When an As3≡Ga• dangling bond near the Al2O3/In0.5Ga0.5As(110) interface (1.2 Å into the In0.5Ga0.5As from interface 1, the upper (110) face of In0.5Ga0.5As against Al2O3, total charge +1, reaction: Ga-H + H on an anion → bare Ga + H2) is calculated with HSE06 (remark: one path at one site in one model; an end point may not be fully relaxed; the products have a lower arrangement; not checked against measurements), the energy of the reaction end point, taking the isolated charge-neutral dangling bond plus H2(g) plus a hole at the In0.5Ga0.5As VBM as zero is -0.60 eV.